When a t-ZrO2 (101) slab in vacuum (P42/nmc, 6 cation layers) (indexed on a 3.6 × 3.6 × 5.2 Å cell, clean surfaces, 1 Sn substituting for Zr per 45 Å² cell, dopants in the subsurface cation layer) is calculated with one-shot HSE06 on r²SCAN+rVV10 orbitals and geometries (remark: not checked against measurements), the solution energy (taking up rutile SnO2 and giving off monoclinic ZrO2) is 0.422 eV per Sn.